First-principles data

compound, space group, case, functional, mean interatomic distance between iron and its 7 nearest neighbouring atoms [Å], mean interatomic distance between nickel and its 7 nearest neighbouring atoms [Å]
FeNiB2, P21/c, "(2,2) superlattice", PBEsol, 2.098, 2.123